Calculated properties

crystal; space group; system; functional; remark; result
ScSb2; I4/mcm; -; LDA; -; near-Fermi-level density of states (DOS, window half-width ≈ 0.2 eV) 0.741 states/eV per atom
tetragonal ScLaS2; #123; on the lattice of LaYS2; PBEsol; -; "near-Fermi-level density of states (DOS, window half-width ≈ 0.2 eV) 0.689 states/eV per atom; average electron speed at the Fermi level 5.306 10⁵ m/s; Drude plasma energy ħω_p averaged over directions 5.368 eV; intraband plasma frequency ωp (E ∥ ab) 5.362 eV; unscreened plasma frequency along c 5.381 eV; orientationally averaged ρλ figure of merit 10.76 10⁻¹⁶ Ω m²"
orthorhombic HfZr2N; #71; on the lattice of Zr2TiN; LAK; -; "near-Fermi-level density of states (DOS, window half-width ≈ 0.2 eV) 0.510 states/eV per atom; average electron speed at the Fermi level 3.937 10⁵ m/s"
tetragonal Pd2PtAg; #123; on the lattice of MgPtPd2; HSE06; doubtful; "near-Fermi-level density of states (DOS, window half-width ≈ 0.2 eV) 0.675 states/eV per atom; average electron speed at the Fermi level 4.152 10⁵ m/s"
kotulskite (PdTe); P63/mmc; +1% biaxial strain in the (0001) plane; HSE06; -; "near-Fermi-level density of states (DOS, window half-width ≈ 0.2 eV) 0.395 states/eV per atom; average electron speed at the Fermi level 6.863 10⁵ m/s; strain-induced change in total energy 2.412 meV atom⁻¹; average in-plane stress (tensile positive) 1.796 GPa"
V2Co3Al; P4/mmm; -; PBEsol; -; "near-Fermi-level density of states (DOS, window half-width ≈ 0.2 eV) 0.823 states/eV per atom; spin polarization ratio near the Fermi energy 58.92 %; Hill-averaged shear modulus GH 89.81 GPa; Young's modulus E in the Hill approximation 235.3 GPa; elastic stiffness constant C11 273.2 GPa; elastic stiffness constant C12 172.6 GPa"
trigonal Ga3PSb2; #156; +4.5% shear strain between [0001] and [11-20]; r²SCAN; -; "near-Fermi-level density of states (DOS, window half-width ≈ 0.2 eV) 0.030 states/eV per atom; strain-induced change in total energy 5.673 meV atom⁻¹; shear stress τ 1.558 GPa"
CrB-type ScSi; #63; -; r²SCAN; -; "near-Fermi-level density of states (DOS, window half-width ≈ 0.2 eV) 0.482 states/eV per atom; average electron speed at the Fermi level 4.524 10⁵ m/s"